crystal	theory	Hf-Br distance to the leaving ligand in the reactant [Å]	total Wiberg-Mayer bond order to the leaving ligand	relaxed force constant of the bond that breaks [N/m]	Bader charge on the leaving ligand in the reactant [e]	electronic dissociation energy to unrelaxed fragments [kJ/mol]
gas-phase reaction HfBr(NMe2)3 → Hf(NMe2)3 + Br	PBE0-D3(BJ)	2.546	0.84	164	-0.70	503